First-principles data

AsAlNP in Pmm2, orthorhombic, at the lattice parameters of GaAlNP | DFT (r2SCAN) | mean distance to the nearest neighbour 2.042 Å | mean distance from the As site to its 4 nearest neighbours 2.205 Å
wurtzite AlN in P63mc, +2% biaxial strain in the (0001) plane, other dimensions held | DFT (PBEsol) | mean distance to the nearest neighbour 1.924 Å | shortest distance from Al to its first shell of neighbours 1.924 Å | longest distance from Al to its first shell of neighbours 1.925 Å
hcp magnesium in P6<sub>3</sub>/mmc, hexagonal, ε<sub>biax</sub> = +4.5% in the (10-10) plane, all other strains zero | DFT (PBEsol) | mean distance to the nearest neighbour 3.218 Å | shortest distance from Mg to its first shell of neighbours 3.218 Å | longest distance from Mg to its first shell of neighbours 3.325 Å
NiAs-type SnPt, ε<sub>biax</sub> = -3.6% in the (0001) plane, all other strains zero | DFT (PBEsol) | mean distance to the nearest neighbour 2.668 Å | shortest distance from Pt to its first shell of neighbours 2.668 Å | longest distance from Pt to its first shell of neighbours 2.721 Å
BN in F-43m, +3% biaxial strain in the (001) plane, other dimensions held | DFT (PBEsol) | mean distance to the nearest neighbour 1.594 Å | shortest distance from B to its first shell of neighbours 1.594 Å | longest distance from B to its first shell of neighbours 1.594 Å
BaCu2Se2 in I4/mmm, on the lattice of BaCu2S2 | DFT (r2SCAN) | mean distance to the nearest neighbour 2.592 Å | mean distance from the Se site to its 4 nearest neighbours 2.433 Å
calcium nitride hydride in R-3m, rhombohedral, at the lattice parameters of Sr<sub>2</sub>NH | DFT (PBEsol) | mean distance to the nearest neighbour 2.595 Å | mean distance from the Ca site to its 6 nearest neighbours 2.690 Å
zinc silicon nitride in R-3m, rhombohedral, ε<sub>biax</sub> = +2% in the (11-20) plane, all other strains zero | DFT (PBEsol) | mean distance to the nearest neighbour 1.999 Å | shortest distance from N to its first shell of neighbours 1.922 Å | longest distance from N to its first shell of neighbours 1.955 Å
TiO2 in P21/c, on the lattice of ZrO2 | DFT (PBEsol) (remark: doubtful: a control may not isolate what it is meant to, or may not be quite as described) | mean distance to the nearest neighbour 1.853 Å | mean distance from the Ti site to its 7 nearest neighbours 2.188 Å
Al<sub>2</sub>PSb in P-4m2, tetragonal, uniaxial [110] strain of +2.4%, laterally clamped | DFT (PBEsol) | mean distance to the nearest neighbour 2.494 Å | shortest distance from P to its first shell of neighbours 2.446 Å | longest distance from P to its first shell of neighbours 2.446 Å
AlAu<sub>2</sub>Sc in Fm-3m, cubic, at the lattice parameters of ScAu<sub>2</sub>In | DFT (PBEsol) | mean distance to the nearest neighbour 2.895 Å | mean distance from the Al site to its 8 nearest neighbours 2.895 Å
rock-salt strontium oxide, ε<sub>biax</sub> = +2.25% in the (001) plane, all other strains zero | DFT (PBEsol) | mean distance to the nearest neighbour 2.561 Å | shortest distance from O to its first shell of neighbours 2.561 Å | longest distance from O to its first shell of neighbours 2.619 Å